Simulation summary

Task: estimate the r2SCAN result for SnAuHo (space group F-43m, cubic) (evaluated at temperature T = 600 K).
Answer: phonon thermal conductivity (κ_ph) 3.4 W/(m K), phonon thermal conductivity of the isotopically pure crystal 3.4 W/(m K), κ_ph with boundary scattering for 100 nm grains 2.3 W/(m K), lattice thermal diffusivity 2.0 mm²/s, ρc_v 1.67 MJ/(m³ K) and heat-capacity-weighted anharmonic linewidth (% of frequency) 1.6

Task: estimate the r2SCAN+U result for W2CrLiO8 (space group C2/c, monoclinic) (evaluated at temperature T = 300 K).
Answer: phononic part of the thermal conductivity for heat flow along the crystallographic a axis 4.6 W/(m K), κ_L along b 3.8 W/(m K) and κ_L along c 7.8 W/(m K)

Q: What does r2SCAN give for AgTi2 (space group I4/mmm, tetragonal) (evaluated at temperature T = 600 K) (remark: metallic, and in good metals electrons carry most of the heat; by r2SCAN, their part is 33 W/(m K) at 300 K; the lattice part leaves out scattering by electrons, so may be too high)?
A: The phononic part of the thermal conductivity for heat flow along the crystallographic a axis is 5.5 W/(m K), the κ_L along b is 5.5 W/(m K) and the κ_L along c is 2.6 W/(m K).

Q: What does r2SCAN give for NbNaO2 (space group P63/mmc, hexagonal) (evaluated at temperature T = 300 K)?
A: The phonon thermal conductivity (κ_ph) is 31 W/(m K), the phonon thermal conductivity of the isotopically pure crystal is 31 W/(m K), the κ_ph with boundary scattering for 100 nm grains is 19 W/(m K), the lattice thermal diffusivity is 10 mm²/s, the ρc_v is 2.92 MJ/(m³ K) and the heat-capacity-weighted anharmonic linewidth (% of frequency) is 0.89.

Q: What does r2SCAN give for ordered Ge0.5Si0.5O2 (space group I-4, tetragonal) (evaluated at temperature T = 600 K)?
A: The phononic part of the thermal conductivity for heat flow along the crystallographic a axis is 4.7 W/(m K), the κ_L along b is 4.7 W/(m K) and the κ_L along c is 3.3 W/(m K).

Task: estimate the r2SCAN+U result for VTaO4 (space group I41md, tetragonal) (evaluated at temperature T = 600 K).
Answer: phononic part of the thermal conductivity for heat flow along the crystallographic a axis 5.4 W/(m K), κ_L along b 5.4 W/(m K) and κ_L along c 5.2 W/(m K)

Q: What does r2SCAN give for ZnCa3Ge5O14 (space group P321, trigonal) (evaluated at temperature T = 300 K)?
A: The phonon thermal conductivity (κ_ph) is 1.5 W/(m K), the phonon thermal conductivity of the isotopically pure crystal is 1.5 W/(m K), the κ_ph with boundary scattering for 100 nm grains is 1.4 W/(m K), the lattice thermal diffusivity is 0.59 mm²/s, the ρc_v is 2.52 MJ/(m³ K) and the heat-capacity-weighted anharmonic linewidth (% of frequency) is 4.2.

Q: What does r2SCAN give for Bi2PrO4I (space group P4/mmm, tetragonal) (evaluated at temperature T = 300 K)?
A: The phononic part of the thermal conductivity for heat flow along the crystallographic a axis is 7.1 W/(m K), the κ_L along b is 7.1 W/(m K) and the κ_L along c is 1.3 W/(m K).